Within r²SCAN, PtSi [P4/nmm] is found to have an energy cost of the most favourable interchange of two atoms of different species of 2.47 eV. The Cu(Al) defect in rhombohedral Al1 P1 Se1 Zn1 [R3m, rhombohedral] was studied in r2SCAN, against HSE06's band edges, where its energy separation between the deepest defect level and the nearest band edge equals 1.27 eV. LiBa4CuO4(CO3)2 [I-42m] was studied in r2SCAN+U, where its equilibrium crystal shape (ECS) elongation equals 1, its Wulff shape flatness equals 1.07, its surface area fraction of the dominant form on the equilibrium crystal shape equals 51 %, its weighted surface energy of the Wulff shape equals 0.64 J/m^2, its 5 nm particle formation energy equals -2.306 eV per atom and its particle sphericity from the Wulff construction equals 0.92. Within r²SCAN, a (112) slab of orthorhombic TaNb2Au intermetallic [Cmmm, orthorhombic] is found to have a surface energy γ of 2.1 J/m^2.